Calculated properties

HSE06@PBE gives orthorhombic HfO<sub>6</sub>Sr<sub>2</sub>Zr (Amm2) a calculated band gap of 5.4 eV.
HSEsol predicts that ScBiIn2O6 (P-3m1) (on the lattice of YBiIn2O6) has a calculated band gap of 2.2 eV.